Computed values

intermetallic TmCuAl (P-62m)
functional: r²SCAN
superconducting gap without 4f moments: 0.034 meV
London penetration depth without 4f moments: 55 nm
coherence length without 4f moments: 2100 nm
Sommerfeld coefficient with phonon enhancement: 5.6 mJ/(K² mol of formula units)
states of both spins at Fermi level: 0.57 per eV per atom
plasma energy: 4.3 eV

neodymium iridium germanide NdIrGe (Pnma)
functional: r²SCAN
superconducting gap without 4f moments: 0.31 meV
gap spread without 4f moments: 26 %
London penetration depth without 4f moments: 68 nm
coherence length without 4f moments: 180 nm
Sommerfeld coefficient with phonon enhancement: 6.3 mJ/(K² mol of formula units)
states of both spins at Fermi level: 0.55 per eV per atom

HoRh2B2C (I4/mmm)
functional: r²SCAN
superconducting gap without 4f moments: 0.066 meV
London penetration depth without 4f moments: 50 nm
coherence length without 4f moments: 1200 nm
Sommerfeld coefficient with phonon enhancement: 6.7 mJ/(K² mol of formula units)
states of both spins at Fermi level: 0.34 per eV per atom
plasma energy: 4.7 eV

holmium copper antimonide HoCuSb2 (P4/nmm)
functional: r²SCAN
superconducting gap without 4f moments: 0.032 meV
London penetration depth without 4f moments: 46 nm
coherence length without 4f moments: 4000 nm
Sommerfeld coefficient with phonon enhancement: 4.0 mJ/(K² mol of formula units)
states of both spins at Fermi level: 0.30 per eV per atom
plasma energy: 5.1 eV

praseodymium molybdenum carbide Pr2MoC2 (P42/mnm)
functional: r²SCAN
superconducting gap without 4f moments: 0.26 meV
gap spread without 4f moments: 37 %
London penetration depth without 4f moments: 110 nm
coherence length without 4f moments: 130 nm
Sommerfeld coefficient with phonon enhancement: 9.4 mJ/(K² mol of formula units)
states of both spins at Fermi level: 0.53 per eV per atom

MgZn2-type DyMg2
functional: r²SCAN
superconducting gap without 4f moments: 0.052 meV
London penetration depth without 4f moments: 71 nm
coherence length without 4f moments: 980 nm
Sommerfeld coefficient with phonon enhancement: 8.9 mJ/(K² mol of formula units)
states of both spins at Fermi level: 0.87 per eV per atom
plasma energy: 3.3 eV

intermetallic SmAuAl (Pnma)
functional: r²SCAN
superconducting gap without 4f moments: 0.15 meV
gap spread without 4f moments: 23 %
London penetration depth without 4f moments: 72 nm
coherence length without 4f moments: 350 nm
Sommerfeld coefficient with phonon enhancement: 6.4 mJ/(K² mol of formula units)
states of both spins at Fermi level: 0.59 per eV per atom

intermetallic Sm3Rh2 (R-3)
functional: r²SCAN
superconducting gap without 4f moments: 0.12 meV
London penetration depth without 4f moments: 130 nm
coherence length without 4f moments: 280 nm
Sommerfeld coefficient with phonon enhancement: 10 mJ/(K² mol of formula units)
states of both spins at Fermi level: 0.57 per eV per atom
plasma energy: 1.9 eV

CsCl-type DyMg
functional: r²SCAN
superconducting gap without 4f moments: 0.13 meV
London penetration depth without 4f moments: 60 nm
coherence length without 4f moments: 380 nm
Sommerfeld coefficient with phonon enhancement: 9.3 mJ/(K² mol of formula units)
states of both spins at Fermi level: 1.30 per eV per atom
plasma energy: 4.1 eV

thulium aluminum silicide Tm2AlSi2 (Immm)
functional: r²SCAN
superconducting gap without 4f moments: 0.14 meV
gap spread without 4f moments: 56 %
London penetration depth without 4f moments: 55 nm
coherence length without 4f moments: 540 nm
Sommerfeld coefficient with phonon enhancement: 8.8 mJ/(K² mol of formula units)
states of both spins at Fermi level: 0.51 per eV per atom

terbium cobalt silicide TbCoSi2 (Cmcm)
functional: r²SCAN
superconducting gap without 4f moments: 0.17 meV
gap spread without 4f moments: 54 %
London penetration depth without 4f moments: 51 nm
coherence length without 4f moments: 470 nm
Sommerfeld coefficient with phonon enhancement: 5.9 mJ/(K² mol of formula units)
states of both spins at Fermi level: 0.42 per eV per atom

intermetallic TbHg (Pm-3m)
functional: r²SCAN
superconducting gap without 4f moments: 0.23 meV
gap spread without 4f moments: 21 %
London penetration depth without 4f moments: 55 nm
coherence length without 4f moments: 290 nm
Sommerfeld coefficient with phonon enhancement: 5.9 mJ/(K² mol of formula units)
states of both spins at Fermi level: 0.75 per eV per atom